formula	symmetry	method	bulk elastic modulus [GPa]
CsKGeS₃	C2/m, No. 12	r2SCAN+rVV10	20
SmMnSbO	P4/nmm, No. 129	r²SCAN	70